Calculated properties

1. a free-standing (101) film of 6 cation layers cut from tetragonal (P42/nmc) HfO2, indexed on a 3.6 × 3.6 × 5.2 Å cell, bare, doped with 1 Mg for Hf and 1 O vacancy per 45 Å² cell, dopants in the middle layers: r²SCAN+rVV10 (remark: not checked against measurements; includes the doped film's leaving its phase) average bond-vector distortion on doping, cation layer 1 from the surface, two-face average 0.53 Å, average bond-vector distortion on doping, cation layer 2 from the surface, two-face average 0.55 Å, average bond-vector distortion on doping, cation layer 3 from the surface, two-face average 0.56 Å
2. reaction Ta(NH3)(Cp)* → Ta(NH3)* + (Cp)* on N-terminated ε-TaN(10-11): rev-vdW-DF2 (remark: this method missed its lab check; the barrier may be far too high, as the path may not begin at the reactant's lowest pose; DFT didn't follow the whole path) forward barrier Ea,fwd, referenced to the adsorbed reactant 1.44 eV
3. β-Si₃N₄, Rh_{Si}, charge -1, spin 1, about C1 symmetry, nucleus: Rh with 4 N at 1.91 to 2.05 Å, part of the defect and with the most spin: DD-PBE0 on HSE06 geometries spin-up minus spin-down electron count in the atom's Voronoi cell 1.268 electrons
4. commensurately grown Si₀.₅Ge₀.₅ on the (001) surface of silicon, Si atom (bonded to 3 Si at 2.35 to 2.42 Å; 2.1 Å from the defect's centre; 2.0 Å into the Si from the interface) at a Si vacancy (charge -2; 3.4 Å into the Si from the interface) in a stack: hybrid DFT (HSE06) (remark: one small model of the interface) IAO partial charge on Si in the ground state -0.11 e
5. gaseous ZrCp2, name: bis(cyclopentadienyl)zirconium: binary-encounter-Bethe (BEB) theory on Hartree-Fock orbitals with an ωB97M-V threshold (remark: not checked against measurements) electron-impact total ionization cross section (TICS) at 8 eV 1.36 Å²
6. cubic SrTiO3 (Pm-3m) with F on 4.17% of the O sites (2.1×10²¹ cm⁻³), periodic array of neutral dopants, at the undoped r2SCAN lattice, no spin-orbit coupling: LAK on r²SCAN geometries (remark: not checked against measurements; forms that distort the whole host were lower) band velocity at the Fermi surface normalized to the undoped band's (corrected for the dopant array's band folding) 0.91, band-unfolding weight on the Fermi surface 97 %, proportion of the band's wavefunction weight on F sites at E = EF 0.1 %, host band weight on the substitution site before doping (at the Fermi surface) 0.1 %
7. beta-Ga2O3 (C2/m), Ca on Ga's site next to a vacancy of Ga, in its lowest form at each charge: hybrid DFT (HSE06) (remark: the supercell may bias an open shell's anisotropy; not checked against measurements) gradient of formation energy against tensile biaxial strain, (001) plane, charge -1, p-type limit (EF at VBM) -305 meV/%, strain derivative of the defect formation energy under uniaxial tension along [100], charge state -1, Fermi level at the VBM -103 meV/%
8. amorphous In-Zn-O with In:Zn = 5:1, Zn atom (bonded to 4 O; 3.19 Å from the defect) at an O vacancy (charge +2; the missing O was bonded to 2 In and 1 Zn; nearest metals Zn at 2.3 Å, In at 2.3 Å, In at 2.5 Å, Zn at 3.0 Å and Zn at 3.1 Å): LAK on r²SCAN geometries (remark: such values missed their lab check; a learned potential made the glass) zinc-67 quadrupolar coupling C_Q 14.4 MHz